Simulation summary

HfWO4 [P-1] was studied in DD-RSH-CAM with spin-orbit coupling, where its theoretical DD-RSH-CAM minimum direct gap minus fundamental gap equals 0.39 eV.
NaAgF4 [I4/mcm] was studied in DD-RSH-CAM with spin-orbit coupling, where its theoretical DD-RSH-CAM minimum direct gap minus fundamental gap equals 0.11 eV.